compound; space group; method; n(0); high-frequency dielectric constant ε∞; 589 nm refractive index; Δn (long-wavelength limit); Δn at 589 nm; E_onset (direct absorption, α = 1/μm) [eV]
monoclinic Fr2US3; C2/m, monoclinic; r2SCAN+rVV10 shifted to the HSE06 gap; 2.11; 4.43; 2.21; 0.105; 0.181; 2.63
monoclinic Bi2CoTiO6; Pm, monoclinic; r2SCAN+U shifted to the HSE06 gap; 2.29; 5.24; 2.39; 0.076; 0.092; 3.27